Calculated properties

[r2SCAN meta-GGA] Sr5In2Al3Sn in P-6m2: average QTAIM atomic volume of Sr = 22.5 Å³, average QTAIM atomic volume of In = 40.9 Å³, average QTAIM atomic volume of Al = 24.3 Å³, average QTAIM atomic volume of Sn = 63.6 Å³
[r2SCAN meta-GGA] Ti2NiCu3 in Fddd: average QTAIM atomic volume of Ti = 10.2 Å³, average QTAIM atomic volume of Ni = 15.3 Å³, average QTAIM atomic volume of Cu = 13.7 Å³
[r²SCAN+rVV10] C12H18O4 in Cc: average QTAIM atomic volume of C = 8.7 Å³, average QTAIM atomic volume of H = 6.2 Å³, average QTAIM atomic volume of O = 14.6 Å³
[r2SCAN meta-GGA] Ag8Te3Se in P1: average QTAIM atomic volume of Ag = 20.3 Å³, average QTAIM atomic volume of Te = 30.9 Å³, average QTAIM atomic volume of Se = 25.2 Å³
[r2SCAN meta-GGA] VFe2Ni9 in P4/mmm: average QTAIM atomic volume of V = 9.0 Å³, average QTAIM atomic volume of Fe = 10.1 Å³, average QTAIM atomic volume of Ni = 11.2 Å³
[r2SCAN meta-GGA] Y3IrPtAgIn3 in P-6: average QTAIM atomic volume of Y = 15.5 Å³, average QTAIM atomic volume of Ir = 28.9 Å³, average QTAIM atomic volume of Pt = 29.3 Å³, average QTAIM atomic volume of Ag = 22.7 Å³, average QTAIM atomic volume of In = 23.3 Å³
[r2SCAN meta-GGA] Sr3Zn3Ga8 in Immm: average QTAIM atomic volume of Sr = 18.3 Å³, average QTAIM atomic volume of Zn = 19.0 Å³, average QTAIM atomic volume of Ga = 21.8 Å³
[r2SCAN meta-GGA] IrHgIn3 in Pm-3m: average QTAIM atomic volume of Ir = 26.6 Å³, average QTAIM atomic volume of Hg = 35.6 Å³, average QTAIM atomic volume of In = 25.3 Å³
[r²SCAN+rVV10] Bi2Cu2InO4S2 in I4/mmm: average QTAIM atomic volume of Bi = 19.4 Å³, average QTAIM atomic volume of Cu = 11.8 Å³, average QTAIM atomic volume of In = 11.5 Å³, average QTAIM atomic volume of O = 12.4 Å³, average QTAIM atomic volume of S = 22.5 Å³
[r2SCAN meta-GGA] Y2Zn2Te in P-6m2: average QTAIM atomic volume of Y = 17.2 Å³, average QTAIM atomic volume of Zn = 22.8 Å³, average QTAIM atomic volume of Te = 42.0 Å³
[r2SCAN meta-GGA] Y4Pd3Ag in Pmm2: average QTAIM atomic volume of Y = 16.6 Å³, average QTAIM atomic volume of Pd = 29.2 Å³, average QTAIM atomic volume of Ag = 28.9 Å³
[r2SCAN meta-GGA] Sr3ZnRhO6 in R-3c: average QTAIM atomic volume of Sr = 15.9 Å³, average QTAIM atomic volume of Zn = 10.6 Å³, average QTAIM atomic volume of Rh = 10.4 Å³, average QTAIM atomic volume of O = 13.2 Å³
[r2SCAN meta-GGA] Y2CuSi in P21/m: average QTAIM atomic volume of Y = 17.6 Å³, average QTAIM atomic volume of Cu = 23.6 Å³, average QTAIM atomic volume of Si = 29.4 Å³
[r2SCAN meta-GGA] CaY5 in Amm2: average QTAIM atomic volume of Ca = 18.6 Å³, average QTAIM atomic volume of Y = 37.5 Å³
[r2SCAN meta-GGA] AgInGeO4 in I-4: average QTAIM atomic volume of Ag = 21.7 Å³, average QTAIM atomic volume of In = 15.3 Å³, average QTAIM atomic volume of Ge = 7.8 Å³, average QTAIM atomic volume of O = 16.7 Å³
[r2SCAN meta-GGA] ScZrIn2 in Pmmm: average QTAIM atomic volume of Sc = 13.5 Å³, average QTAIM atomic volume of Zr = 19.2 Å³, average QTAIM atomic volume of In = 27.9 Å³